transition-state theory on rev-vdW-DF2//r2SCAN+rVV10 (no better than guessing on published processes) predicts that the initial uptake of MoO2Cl2 with no inhibitor on bare Mo(110) versus 4H-SiC(0001), with one H on each top Si atom (precursor supplied at 10 Pa) (remark: this method missed its lab check on sticking probabilities; first steps on ideal surfaces, not a film's selectivity; the limits are for a further step that takes 1 s or no time; this approach missed its lab check on selectivity; uptake on Mo(110) may be too high) has a lower limit of log10 of the uptake rate on Mo(110) over that on H-terminated SiC (400 °C) of 11.6, a lower limit of log10 of the uptake rate on Mo(110) over that on H-terminated SiC (550 °C) of 10.3, a upper limit of log10 of the uptake rate on Mo(110) over that on H-terminated SiC (400 °C) of 13.5 and a upper limit of log10 of the uptake rate on Mo(110) over that on H-terminated SiC (550 °C) of 14.1.